Simulation summary

PBEsol+DMFT predicts that HfZr<sub>2</sub>TiN<sub>2</sub> in Amm2, No. 38 has a largest lasting moment of a d shell in the paramagnet of 0.079 μB, a largest instantaneous moment of a d shell of 1.503 μB and a mass enhancement of the quasiparticles of 1.055.